First-principles data

r2SCAN+rVV10 on rescaled r2SCAN geometries run on Pt (Fm-3m), He_i, He partial pressure 1 bar, compound phases not considered (remark: not checked against measurements; run without spin, though r2SCAN would give the crystal moments) finished: log10 of the helium solubility (atoms per host atom) at 100 °C = -74.8, log10 of the helium solubility (atoms per host atom) at 400 °C = -43.9, log10 of the helium solubility (atoms per host atom) at 800 °C = -29.6
r2SCAN+rVV10 on rescaled r2SCAN geometries run on Ta (P42/mnm), He at a vacancy trap site, the lowest of the inequivalent Ta sites, vacancies in equilibrium, under 1 bar of He, if no compound forms (remark: not checked against measurements) finished: log10 of the helium solubility (atoms per host atom) at 100 °C = -73.7, log10 of the helium solubility (atoms per host atom) at 400 °C = -43.6, log10 of the helium solubility (atoms per host atom) at 800 °C = -29.7
RPBE on rescaled r2SCAN geometries run on Ti2AlC (P63/mmc), He_i, He partial pressure 1 bar, compound phases not considered (remark: not checked against measurements) finished: log10 of the helium solubility (atoms per host atom) at 100 °C = -41.2, log10 of the helium solubility (atoms per host atom) at 400 °C = -25.6, log10 of the helium solubility (atoms per host atom) at 800 °C = -18.3
r2SCAN meta-GGA run on WN (Pm-3m), interstitial He, under 1 bar of He, if no compound forms (remark: not checked against measurements) finished: log10 of the helium solubility (atoms per host atom) at 100 °C = -28.7, log10 of the helium solubility (atoms per host atom) at 400 °C = -19.2, log10 of the helium solubility (atoms per host atom) at 800 °C = -14.8
PBEsol on rescaled r2SCAN geometries run on CoAl (Pm-3m), interstitial He, under 1 bar of He, if no compound forms (remark: not checked against measurements; run without spin, though r2SCAN would give the crystal moments) finished: log10 of the helium solubility (atoms per host atom) at 100 °C = -79.1, log10 of the helium solubility (atoms per host atom) at 400 °C = -46.6, log10 of the helium solubility (atoms per host atom) at 800 °C = -31.5